First-principles data

A neutral As atom on Ge's site in Ge(001) surface with a 2×1 surface unit cell and Cl termination (1.28 nm² simulation cell) was studied in rev-vdW-DF2//r2SCAN+rVV10 (remark: r2SCAN+rVV10 missed its lab check), where its segregation energy from the ninth to the sixth atomic layer, negative if favourable equals -0.09 eV and its segregation energy from the ninth atomic layer to the top atomic layer, with that site's Cl gone to the gas as ½ Cl2 (negative if favourable) equals 0.53 eV.
Within rev-vdW-DF2//r2SCAN+rVV10, a neutral Ge atom on Si's site in H-terminated Si(001)-(2×1) under +3.0% in-plane strain (2.51 nm² simulation cell) (remark: r2SCAN+rVV10 missed its lab check) is found to have a segregation energy from the ninth to the sixth atomic layer, negative if favourable of 0.00 eV.
Within rev-vdW-DF2//r2SCAN+rVV10, a neutral As atom on Si's site in Si(001) surface with a 2×1 surface unit cell and Cl termination (2.36 nm² simulation cell) (remark: r2SCAN+rVV10 missed its lab check) is found to have a segregation energy from the ninth to the sixth atomic layer, negative if favourable of 0.01 eV and a segregation energy from the ninth atomic layer to the top atomic layer, with that site's Cl gone to the gas as ½ Cl2 (negative if favourable) of 0.74 eV.
A neutral Sn atom on Si's site in Cl-covered Si(001)-2×1 (2.36 nm² cell) was studied in ωB97M-V//r2SCAN+rVV10 (remark: r2SCAN+rVV10 missed its lab check), where its segregation energy from the ninth to the sixth atomic layer, negative if favourable equals -0.01 eV.
A neutral P atom on Si's site in H-covered Si(001)-2×1, strained by −1.5% in its plane (2.29 nm² cell) was studied in HSE06-D3(BJ)//r2SCAN+rVV10 (remark: r2SCAN+rVV10 missed its lab check; its electronic state is in doubt), where its segregation energy from the ninth to the sixth atomic layer, negative if favourable equals 0.01 eV and its segregation energy from the ninth atomic layer to the top atomic layer, with that site's H gone to the gas as ½ H2 (negative if favourable) equals -0.72 eV.
Within RPBE//r2SCAN+rVV10, a neutral C atom on Ge's site in clean Ge(001) 2×1 (1.28 nm² simulation cell) (remark: r2SCAN+rVV10 missed its lab check) is found to have a segregation energy from the ninth to the sixth atomic layer, negative if favourable of -0.06 eV.
A neutral C atom on Si's site in H-covered Si(001)-2×1, strained by +3.0% in its plane (2.51 nm² cell) was studied in RPBE//r2SCAN+rVV10 (remark: r2SCAN+rVV10 missed its lab check), where its segregation energy from the ninth to the sixth atomic layer, negative if favourable equals -0.03 eV.